At the GGA-PBEsol level, a neutral Sc-on-Al antisite in ScGa2AlN4 (P-42m) (32-atom cell) shows a calculated largest energy gap near the Fermi level of 2.505 eV and a calculated gap between the highest occupied and lowest unoccupied levels of 2.505 eV.

According to GGA-PBEsol, a neutral Pb vacancy in Pb2SnSe3 (P-3m1) (24-atom cell, from the pure elements) has a formation energy E_f of 1.50 eV.

At the GGA-PBEsol level, a (010)-oriented NbZrHfN3 surface (Imm2) (thickness t = 9.0 Å) (remark: doubtful: it includes the strain energy of another functional's geometry) shows a specific surface energy of 1.82 J/m2.

According to DFT-LDA, Be3P2 (Ia-3) has a calculated largest energy gap near the Fermi level of 0.804 eV and a calculated gap between the highest occupied and lowest unoccupied levels of 0.804 eV.

According to SevenNet-l3i5 (machine-learned potential), Sn substituting for In in InAlAsSb (P3m1) (1 in 9) has a substitution energy E_sub of 0.52 eV.

According to r2SCAN meta-GGA, a (11-20)-oriented Co2Fe surface (P-6m2) (thickness t = 3.7 Å) has a calculated band gap of 0.00 eV.

At the GGA-PBEsol level, a sheet of ordered In0.5Ga0.5Se (at an in-plane biaxial strain of +2%) shows an a of 3.939 Å and a distance between the outermost atomic planes of 5.018 Å.

At the GGA-PBEsol level, a neutral Si antisite on the Cr site in C40 CrSi2 (supercell of 27 atoms) shows an average outward breathing displacement of the defect's nearest neighbours of 0.027 Å and a largest displacement of a host atom of 0.200 Å.

According to AM05, a (110)-oriented InCdAg surface (Fmmm) (thickness t = 9.3 Å) (remark: doubtful) has a density of states within about 0.2 eV of the Fermi energy of 0.440 states/eV per atom.

At the rev-vdW-DF2 level, a sheet of PbTe shows an electron affinity (EA) of 3.17 eV.

At the rSCAN level, Ru2GeSi (P21) (remark: doubtful: the gap is so narrow that the bands may be inverted) shows a hole conductivity effective mass (directional harmonic mean) of 1.339 m_0.

At the DFT-LDA level, a (0001)-oriented C40 TaSi2 surface (thickness t = 10.9 Å) shows an E_vac − E_F of 4.28 eV. Experimentally, TaSi2 (P6222) has a work function of 4.71 eV (298 K).